Computed values

- TaNbW2C2N2 [No. 6], 2 + 2 superlattice: PET-OMAD-S (machine-learned potential) volume 10.5 Å3/atom
- zinc blende AlP [No. 216]: WC volume 20.8 Å3/atom
- CuAu-ordered In0.5Ga0.5P: DFT (PBE) volume 23.7 Å3/atom
- La2CF [R-3m]: DFT (PBEsol) volume 19.0 Å3/atom
- Ti2Ta2Si3Ge [No. 6]: DFT (PBE) volume 15.9 Å3/atom
- ordered CsI0.5Br0.5 [No. 51], 2 + 2 superlattice: PET-OMat-S (machine-learned potential) volume 46.8 Å3/atom
- SnPbSi2CGe3 [Pmm2], 1 + 1 superlattice: DFT (PBE) volume 23.4 Å3/atom
- ZrWSn2Se4S4 [No. 12], 1 + 1 superlattice: PET-OMat-S (machine-learned potential) volume 26.1 Å3/atom